Computed values

Calculations on a neutral N vacancy (next to 4 Ga) in In2Ga4N5As (P3) (36-atom cell) with DFT-HSE06 (remark: doubtful) yield a net spin moment of the cell of 0.000 μB and a largest spin moment on one atom of 0.000 μB.
With r2SCAN+D3(BJ)-ATM, we obtain for a Sb dopant on a Se site (site 4 of 4) in HfZrS2Se2 (P3m1, no. 156) (1 in 16) (remark: doubtful: the moment doesn't fit the electron count, so bands are partly filled on this k-mesh) a net spin moment of the cell of 0.556 μB and a largest spin moment on one atom of 0.199 μB.
Calculations on a neutral vacancy on the Ba sublattice (6-fold site) in Ba2SiS4 (Ama2, no. 40) (28-atom cell) with DFT-PBEsol yield a net spin moment of the cell of 2 μB and a largest spin moment on one atom of 0.182 μB.
With DFT-r2SCAN, we obtain for a neutral vacancy on the Zn sublattice (site 2 of 2) in Hg2Zn2Se3Te (R3m, no. 160) (32-atom cell) (remark: doubtful) a net spin moment of the cell of 0.222 μB and a largest spin moment on one atom of 0.064 μB.